Simulation summary

DFT (PBEsol) gives Ag6InSb in P4/mmm a density of states N(E) averaged over approximately E_F ± 0.4 eV of 0.273 states/eV per atom.